{"compound": "ZrSiO4", "space_group": "No. 141", "system": "v_{Si} defect, charge -1, spin 1/2, about C1 symmetry, nucleus: O with 1 Si at 1.63 Å and 2 Zr at 2.17 to 2.23 Å, 2.67 Å from the atom with the most spin", "method": "r2SCAN on HSE06 geometries", "remark": "the state is in doubt; in a test radical the isotropic part was over 25% off the all-electron value", "isotropic hyperfine interaction with the oxygen-17 nucleus [MHz]": -8.31, "anisotropic part b of the ¹⁷O hyperfine interaction (A∥ = a_iso + 2b) [MHz]": -3.84}
{"compound": "Si", "system": "Na_{i} defect, charge +1, defect conc. 1E20 cm-3, w/o free-carrier scattering", "method": "r2SCAN + T-matrix and Boltzmann transport", "remark": "this method missed its lab check on dopants that give free carriers", "average phonon-defect scattering rate at 1 THz due to force-constant changes only [ns⁻¹]": 0.019, "average phonon-defect scattering rate at 1.5 THz due to force-constant changes only [ns⁻¹]": 0.10, "average phonon-defect scattering rate at 2 THz due to force-constant changes only [ns⁻¹]": 0.36, "average phonon-defect scattering rate at 3 THz due to force-constant changes only [ns⁻¹]": 3.1, "average phonon-defect scattering rate at 4 THz due to force-constant changes only [ns⁻¹]": 38, "average phonon-defect scattering rate at 6 THz due to force-constant changes only [ns⁻¹]": 120}
{"compound": "GeSi3", "space_group": "P-4m2", "system": "interstitial As, an ordered alloy", "method": "DD-RSH-CAM", "remark": "a lower state may be missing; this method missed its lab check", "maximum stable charge state [e]": 1, "q_min (lowest stable charge state) [e]": -1}
{"compound": "hydroxylated anatase TiO2(001) surface (4.7 terminal OH/nm²)", "system": "C atom (in C6H6N; bonded to H and 2 C; one of 5 alike) of the adsorbed product of the step OH* + aniline → NHPh* + H2O, θ = 0.78 nm⁻²", "method": "r2SCAN+rVV10", "remark": "the real surface's full reconstruction is left out; the product may have lower forms", "bond distance R(C–H) [angstrom]": 1.08, "minimum C–C bond length [angstrom]": 1.39, "maximum bond distance r_max(C–C) [angstrom]": 1.41, "vertical position with respect to the top non-H surface atom prior to adsorption [angstrom]": 2.4}
{"compound": "the gas-phase reaction SbH2(OtBu) → SbH2(OH) + Me2C=CH2", "method": "transition-state theory on r2SCAN-D4//PBE0-D3(BJ)", "remark": "not checked against measurements", "log10[k∞(200 °C)/s⁻¹]": -9.2, "log10[k∞(300 °C)/s⁻¹]": -5.2, "log10[k∞(400 °C)/s⁻¹]": -2.4}
{"compound": "CuAu-ordered Ga0.5Al0.5As", "system": "Ru_{Ga} defect, ordered alloy", "method": "DFT (r2SCAN)", "nearest-neighbour Ru–As distance, charge state +1 [angstrom]": 2.38, "displacement of Ru from the lattice site in charge state +1 [angstrom]": 0.04, "nearest-neighbour Ru–As distance, charge state 0 [angstrom]": 2.40, "displacement of Ru from the lattice site in charge state 0 [angstrom]": 0.03, "nearest-neighbour Ru–As distance, charge state -1 [angstrom]": 2.40, "displacement of Ru from the lattice site in charge state -1 [angstrom]": 0.01}
{"compound": "TiSi2", "space_group": "No. 70", "system": "dissolved Ni, rich limits from the elemental reference phases or the onset of spontaneous vacancy formation, neglecting secondary compound phases", "method": "RPBE on r2SCAN geometries", "remark": "the same calculation in r2SCAN missed its lab check; this route is in doubt", "Ti-rich equilibrium activation enthalpy of diffusion via V_Ti, with its most stable site as the zero of energy [eV]": 8.95, "equilibrium activation energy for diffusion by the Ti vacancy mechanism, relative to its most stable site (Si-rich limit) [eV]": 5.66}
{"compound": "clean W(110) surface", "system": "reaction MoCl5 → MoCl4* + Cl* at a full inhibitor layer of butylamine (bound by BuNH2 → C4H10N* + ½ H2; 6.1 per nm²), 1.48 nm² supercell, gas pressure 10 Pa", "method": "transition-state theory on r2SCAN+rVV10", "remark": "not checked against measurements; each molecule is taken to wait as the bound ion; from a constrained structure, not a true saddle; the adsorbed precursor is ionized, so this holds only at about one per cell; the top may be a constrained point on the way into the layer; with estimated vibrations", "log10 of the frequency factor for reaction of the adsorbed molecule in s⁻¹ at 400 °C": 12.2, "base-10 logarithm of the unimolecular rate constant from the adsorbed state in s⁻¹ at 400 °C": -7.8}
{"compound": "GeH4 adsorbed on bare monoclinic HfO2(-111)", "system": "coverage 0.76 per nm², intact", "method": "HSE06-D3//r2SCAN+rVV10", "remark": "not checked against measurements", "adsorption energy, negative when adsorption is favourable [eV]": -0.54}
{"compound": "initially bare TiN(100), then modified (N replaced by 2 O: 1.4 per nm²)", "system": "recoil ejection of TiO from the surface, kick along the outward normal to the group TiO as a whole, which has 4 Ti-N and 1 Ti-O bonds to the surface and whose Ti lies 1.65 Å below the highest atom, 0.71 nm² cell at 0 K, one trajectory after a recoil of 7.51 eV", "method": "r2SCAN molecular dynamics", "increase in potential energy at t = 170.93 fs [eV]": 6.78}
{"compound": "gas-phase dissociation HfCl4(NHMe2) → HfCl3(NHMe2) + Cl", "method": "B2GP-PLYP-D3(BJ)//ωB97X-D3(BJ)", "remark": "not checked against measurements", "dissociation energy at 0 K [eV]": 5.18}
{"compound": "reaction MoF6* + Zn* → MoF5* + ZnF* on the Mo(110) surface", "method": "RPBE//rev-vdW-DF2", "remark": "this method puts whole depositions too far uphill; an adsorbed state has a lower form, perhaps behind a barrier", "ΔE_r (each adsorbed species calculated separately) [eV]": -1.37}
{"compound": "a-In–Ga–Zn–O with cation ratio In:Ga:Zn = 1:1:4", "system": "O atom (bonded to 2 In, 1 Ga and 1 Zn at 1.89 to 2.28 Å), quenched, defect-free, sample ID 3", "method": "HSE06 on r2SCAN geometries", "remark": "such values missed their lab check; a learned potential made the glass; the sign means little, as η is near 1", "¹⁷O quadrupole coupling constant (C_Q) [MHz]": -2.24}
{"compound": "the aqueous conversion of [SiF4(H2O)2] (octahedral, singlet) to [SiF4] (tetrahedral, singlet)", "system": "balanced by liquid water", "method": "PBE0-D3(BJ)/SMD//B3LYP-D4 with no outer waters", "remark": "not checked against measurements", "ΔG° at 25 °C [kJ mol⁻¹]": 3.9}
{"compound": "the reaction Rh(acac)(cod)(g) → Rh(s) + CH2CO(g) + 5 C2H2(g) + CO(g) + 7/2 H2(g)", "system": "acac: acetylacetonate, cod: 1,5-cyclooctadiene", "method": "RPBE//rev-vdW-DF2", "remark": "this method missed its lab check, putting depositions too far uphill", "ΔE_elec of reaction [eV]": 13.68, "ΔG at 200 °C with each gas at 1 bar [eV]": 5.12, "ΔG at 300 °C with each gas at 1 bar [eV]": 3.62, "ΔG at 400 °C with each gas at 1 bar [eV]": 2.12}
{"compound": "gas-phase reaction BH2OCH(CH2N(CH3)2)(CH3) → BH2OCH(CH2NCH3)(CH3) + CH3", "method": "optB88-vdW//PBE0-D3(BJ)", "remark": "not checked against measurements", "ΔH_rxn at 298 K [kJ mol⁻¹]": 259.4}